Simulation summary

Calculations on the Si$_{Pd}$ defect (site 1 of 2) in alpha-NbPd$_{3}$ (dopant: Si, 16.7%) with HSE06 yield a density of states within about 0.4 eV of the Fermi level of 0.477 states/eV per atom.
With r²SCAN, we obtain for the N$_{O}$ defect (next to 1 Ti) in Sr$_{3}$Ti$_{2}$O$_{6}$ (I4/mmm) (dopant: N, 16.7%) a density of states within about 0.4 eV of the Fermi level of 0.269 states/eV per atom.
With HSE06, we obtain for the v$_{Ca}^{×}$ defect in CaLa$_{2}$Pd$_{2}$ (P4/mbm) (supercell size: 30 atoms) a density of states within about 0.4 eV of the Fermi level of 0.674 states/eV per atom.
Calculations on Y$_{3}$AsTe$_{2}$ (P$\bar{3}$m1) with HSE06 yield a density of states within about 0.4 eV of the Fermi level of 0.423 states/eV per atom.
With HISS, we obtain for Fe substituting for Ta (7-fold site) in Ta3B4 (Immm) (1 in 15) a density of states within about 0.4 eV of the Fermi level of 0.189 states/eV per atom, a spin polarisation near the Fermi level of -8.81 %, a net spin moment of the cell of 3.525 μB and a largest spin moment on one atom of 3.262 μB.
Calculations on the In$_{Al}^{×}$ defect in InAlPSb (P2$_{1}$/m) (supercell size: 32 atoms) with r²SCAN yield a density of states within about 0.4 eV of the Fermi level of 0.293 states/eV per atom.
With r²SCAN, we obtain for the Mn$_{Fe}^{×}$ defect in MnFeNi$_{2}$ (P4/mmm) (supercell size: 32 atoms) a density of states within about 0.4 eV of the Fermi level of 0.641 states/eV per atom, a spin polarisation near the Fermi level of 6.29 %, a net spin moment of the cell of 0.159 μB and a largest spin moment on one atom of 3.700 μB.
Calculations on Au substituting for Ag in Zr4Ag (I4/mmm) (1 in 5) with r2SCAN+SOC yield a density of states within about 0.4 eV of the Fermi level of 0.957 states/eV per atom.
Calculations on a neutral Sb vacancy (site 2 of 2) in In5AsSb4 (C2/m) (30-atom cell) with HSE06 yield a density of states within about 0.4 eV of the Fermi level of 0.431 states/eV per atom.
With GGA-PBEsol, we obtain for the W$_{Zr}$ defect (15-fold site) in Zr$_{3}$Pd$_{2}$Zn$_{7}$ (C2/m) (1-in-9 replacement) a density of states within about 0.4 eV of the Fermi level of 0.754 states/eV per atom.
Calculations on Pd$_{4}$Cu$_{3}$InSn (Cm) with HSE06 yield a density of states within about 0.4 eV of the Fermi level of 0.257 states/eV per atom, a highest zone-centre vibration of the computed cell of 197.0 cm⁻¹ and an energy of mixing from Pd4Cu3Sn2 and Pd4Cu3In2 in the C2/m structure of -3.302 meV/atom.
Calculations on Ga substituting for Al in ZrNiCuAl (F-43m) (1 in 8) with HISS yield a density of states within about 0.4 eV of the Fermi level of 0.293 states/eV per atom.
With SOGGA, we obtain for Sc substituting for Zr in HfZrCu2Sn4 (P4mm) (1 in 4) a density of states within about 0.4 eV of the Fermi level of 0.424 states/eV per atom.
With HSE06, we obtain for the Hf$_{Zr}$ defect in ZrMoSi$_{4}$C$_{6}$ (Pmm2) (1-in-4 replacement) (remark: doubtful: the cell isn't fully relaxed) a density of states within about 0.4 eV of the Fermi level of 0.124 states/eV per atom.
With r2SCAN+SOC, we obtain for Cl substituting for Te in Pd2AgTe4 (I41/amd) (1 in 16) a density of states within about 0.4 eV of the Fermi level of 0.537 states/eV per atom.
Calculations on the S$_{Te}$ defect (site 1 of 3) in Pt$_{2}$Te$_{3}$ (R$\bar{3}$m) (dopant: S, 16.7%) with MS-PBEl yield a density of states within about 0.4 eV of the Fermi level of 0.325 states/eV per atom.